Calculated properties

crystal; symmetry; system; method; remark; result
ZrTi3Zn4; P4mm; -; HSE06; doubtful: it includes the strain energy of another functional's geometry; ΔH_f -0.1 eV per atom
Lu2TeH4; R-3m; -; PBEsol; -; cell volume per atom 12 Å³ per atom
Rb2SCl6; Fm-3m; +1% uniaxial strain along [111], other dimensions held; B1WC; -; calculated E_gap 3.1 eV
SrAl2Te4; Cccm; -; AM05; -; conduction-band effective mass 0.32 mₑ
Ag3Tl3Te5Se; Cm; -; PBEsol; -; cell volume per atom 26 Å³ per atom
antiperovskite Co3InN; -; -; r2SCAN; without LO-TO splitting; ω_max(Γ) 547 cm⁻¹
SrMgCu2Zn2; P-3m1; -; PET-OMat-S (machine-learned potential); -; "Voigt–Reuss–Hill shear modulus 26.49 GPa; Young's modulus (Voigt–Reuss–Hill average) 67.95 GPa; C11 106.1 GPa; C12 41.62 GPa; C13 27.15 GPa; C33 75.28 GPa"
Ca4AsS2Cl; I4/mmm; -; PBEsol; doubtful; "ε_∞ (isotropic average) 6.072; directionally averaged long-wavelength refractive index 2.464"
LiAlI4; I-4; -; PBEsol; doubtful: it relaxed to a cell whose proportions differ from the given one's by over 8%; highest phonon frequency at q = 0 for the cell used in the calculation 343.2 cm⁻¹
Y4ZnAl3; P4/mmm; -; BLYP; -; ΔH_f -0.5 eV per atom
Sr2CdAsSb; Cmc2_1; -; PBEsol; -; cell volume per atom 30 Å³ per atom
NbZnPt2; P4/mmm; -; LDA; -; "density of states N(E) averaged over approximately E_F ± 0.2 eV 0.774 states/eV per atom; average Fermi velocity 3.335 10⁵ m/s"